Calculated properties

AM05 run on Hf2TaWSi2 (Pmn21), 2 + 2 superlattice finished: reflectance at 589 nm = 54.36 %, refractive index at 589 nm = 3.745, extinction coefficient at 589 nm = 3.210, refractive index at 193 nm = 2.011, extinction coefficient at 193 nm = 2.175
LAK run on La-Ce-Pt compound LaCePt8 (P4/mmm), 1 + 1 superlattice finished: reflectance at 589 nm = 58.53 %, extinction coefficient at 589 nm = 3.663, refractive index at 193 nm = 1.292, extinction coefficient at 193 nm = 2.019
PBEsol run on Fe4Co2SiGe (P-4m2), 1 + 1 superlattice (remark: doubtful: two programs disagree under PBEsol) finished: reflectance at 589 nm = 62.68 %, extinction coefficient at 589 nm = 4.067, extinction coefficient at 193 nm = 1.911
MS1 run on Zr-Fe-Zn compound Zr2FeZn (P4/mmm) finished: reflectance at 589 nm = 48.55 %, refractive index at 589 nm = 3.443, extinction coefficient at 589 nm = 2.651, refractive index at 193 nm = 1.166, extinction coefficient at 193 nm = 2.231
LAK run on chromium diarsenide (P6_3/mmc) finished: reflectance at 589 nm = 47.02 %, refractive index at 589 nm = 4.528, extinction coefficient at 589 nm = 1.905, refractive index at 193 nm = 1.252, extinction coefficient at 193 nm = 2.576
WC run on TaPd2Ni (I4/mmm) finished: reflectance at 589 nm = 57.51 %, refractive index at 589 nm = 4.876, extinction coefficient at 589 nm = 3.373, refractive index at 193 nm = 1.311, extinction coefficient at 193 nm = 2.377
LDA run on ZrPdPtSiGe (C222), 1 + 1 superlattice finished: reflectance at 589 nm = 51.12 %, refractive index at 589 nm = 2.914, extinction coefficient at 589 nm = 2.920, refractive index at 193 nm = 1.665, extinction coefficient at 193 nm = 2.060
r²SCAN run on HgCu2SbSe4 (I-42m) finished: reflectance at 589 nm = 35.43 %, refractive index at 589 nm = 3.164, extinction coefficient at 589 nm = 1.504, refractive index at 193 nm = 1.750, extinction coefficient at 193 nm = 1.831
PBEsol run on Ni-Zn-Ga compound NiZnGa (P4_2/mmc) finished: reflectance at 589 nm = 40.39 %, refractive index at 589 nm = 2.009, extinction coefficient at 589 nm = 2.104, refractive index at 193 nm = 1.048, extinction coefficient at 193 nm = 2.049
PBEsol run on linzhiite (iron disilicide) finished: reflectance at 589 nm = 45.77 %, refractive index at 589 nm = 3.863, extinction coefficient at 589 nm = 2.201, refractive index at 193 nm = 2.154, extinction coefficient at 193 nm = 3.254 [experiment: FeSi2 (phase not stated): refractive index 5.5 (at 1000 nm, 298 K, approximate)]
rMS-RPBEl run on Ag-Sn compound Ag5Sn (Cmmm) finished: reflectance at 589 nm = 74.41 %, refractive index at 589 nm = 1.257, extinction coefficient at 589 nm = 3.815, refractive index at 193 nm = 1.056, extinction coefficient at 193 nm = 1.480
SCAN run on Nb2SiB (P6_3/mmc) finished: reflectance at 589 nm = 49.11 %, refractive index at 589 nm = 3.976, extinction coefficient at 589 nm = 2.547, refractive index at 193 nm = 1.907, extinction coefficient at 193 nm = 2.463
SCAN run on cadmium mercury tin selenide (CdHgSn2Se2) (Pccm), 1 + 1 superlattice finished: reflectance at 589 nm = 54.14 %, extinction coefficient at 589 nm = 3.156, refractive index at 193 nm = 0.767, extinction coefficient at 193 nm = 1.618
PBEsol run on TaNbCo8Cu2 (P-4m2), 2 + 2 superlattice finished: reflectance at 589 nm = 60.55 %, refractive index at 589 nm = 3.258, extinction coefficient at 589 nm = 3.861, refractive index at 193 nm = 0.984, extinction coefficient at 193 nm = 2.410
rev-vdW-DF2 run on chromium molybdenum oxide (CrMoO4) (R3m), 1 + 1 superlattice finished: reflectance at 589 nm = 45.41 %, refractive index at 589 nm = 3.268, extinction coefficient at 589 nm = 2.393, refractive index at 193 nm = 2.280, extinction coefficient at 193 nm = 2.353
r²SCAN run on Nb-Ru-Co compound NbRuCo (P6_3/mmc) finished: reflectance at 589 nm = 61.24 %, refractive index at 589 nm = 5.505, extinction coefficient at 589 nm = 3.807, refractive index at 193 nm = 1.137, extinction coefficient at 193 nm = 2.962